Calculated properties

clean Cu(111) surface, surface Cu atom (bonded to H and 9 Cu, and to Si of the adsorbate; level with the adsorbate-free surface's top heavy atom; one of 2 alike) beside intact adsorbed SiH3(NEt2), at a coverage of 1.14/nm²
functional: PBEsol ΔSCF on r²SCAN+rVV10 geometries
remark: its lab check passed, but had no case like this
Cu 2p3/2 binding energy (referenced to the Fermi level, calibrated to one measured line): 933.40 eV
Cu 2p3/2 core-level shift with respect to the substrate line: 0.59 eV

bare, unpassivated (111) Cu2O, surface Cu atom (bonded to O, and to C of the adsorbate; 0.6 Å below the adsorbate-free surface's top heavy atom) beside reacted Hf(MeCp)2Me(OMe) (split into C13H17HfO (on O) and CH3 (on Cu)), at a coverage of 0.81/nm²
functional: r²SCAN ΔSCF on r²SCAN+rVV10 geometries
remark: its lab check passed, but had no case like this; another termination may be more stable; the surface is metastable, as it has a lower form; includes a rearrangement of the slab; its calibration, in a metal, may not carry over; other products may be lower; less sure for a transition metal in a compound
Cu 2p3/2 core ionization energy (relative to the vacuum level of the surface with no adsorbate, calibrated using one experimental peak): 937.45 eV